compound & case & theory & remark & result \\
\hline
amorphous Ga-Zn-O with Ga:Zn = 1:1 & Zn atom (bonded to 4 O; 3.76 Å from the defect) at an O vacancy (charge +2; the missing O was bonded to 2 Ga and 1 Zn; nearest metals Ga at 2.7 Å, Ga at 3.2 Å, Ga at 3.3 Å, Zn at 3.4 Å and Ga at 3.5 Å) & r2SCAN meta-GGA & such values missed their lab check; a learned potential made the glass; includes a lasting rearrangement of the glass & ⁶⁷Zn quadrupole coupling constant (C_Q) 17.2 MHz; electric-field-gradient (EFG) asymmetry η 0.40 \\
amorphous Ga-Zn-O with Ga:Zn = 1:2 & Zn atom (bonded to 5 O; to 4 O without the defect; 2.69 Å from the defect) at interstitial H (charge -1; as a hydroxyl; nearest metals Ga at 2.3 Å, Zn at 2.4 Å, Zn at 2.6 Å, Zn at 2.7 Å and Zn at 3.0 Å) & LAK on r2SCAN geometries & such values missed their lab check; a learned potential made the glass; metals trap two of the electrons, and in HSE06 such forms are almost never as stable as charge +1; includes a lasting rearrangement of the glass & ⁶⁷Zn quadrupole coupling constant (C_Q) -13.8 MHz \\
amorphous Ga-Zn-O with Ga:Zn = 2:1 & Zn atom (bonded to 4 O; 2.39 Å from the defect) at an O vacancy holding one H (charge +1; as H on metal; the missing O was bonded to 2 Ga and 2 Zn; nearest metals Zn at 1.9 Å, Ga at 1.9 Å, Zn at 2.4 Å, Ga at 2.4 Å and Zn at 3.4 Å) & HSE06 on r2SCAN geometries & such values missed their lab check; a learned potential made the glass & ⁶⁷Zn quadrupole coupling constant (C_Q) -24.0 MHz \\
non-crystalline In–Ga–Zn oxide with [In]:[Ga]:[Zn] = 2:1:3 & Zn atom (bonded to 4 O at 1.93 to 2.27 Å), defect-free quenched configuration #6 & LAK on r2SCAN geometries & such values missed their lab check; a learned potential made the glass & ⁶⁷Zn quadrupole coupling constant (C_Q) 27.2 MHz \\